DD-RSH-CAM predicts that MgBi2HfO6 [R3] (applied [11-20]–[0001] shear of +1.5%) (remark: doubtful: the k-points may have missed a band edge, or a crossing of bands) has a calculated bandgap energy of 5.21 eV.

HSE06 predicts that MgTiIrAl [F-43m] has a calculated bandgap energy of 1.62 eV.

HISS gives CrSnO2 [P63/mmc] (+1.5% (11-20) biaxial strain, out-of-plane dimension fixed) a calculated bandgap energy of 0.00 eV.

SCAN+rVV10 gives VHfS3Se [P3m1] a calculated bandgap energy of 0.00 eV.

HSE06 predicts that AlSiP [R3m] has a calculated bandgap energy of 1.79 eV.

HSE06 predicts that Ag2CdSnSTe3 [Cm] (-2% uniaxial strain parallel to [010]) has a calculated bandgap energy of 0.40 eV.

HSE03 predicts that BaIn2 [Imma] has a calculated bandgap energy of 0.00 eV.

BLYP gives PbZrO3 [P21/m] (at 4 GPa) a calculated bandgap energy of 2.48 eV.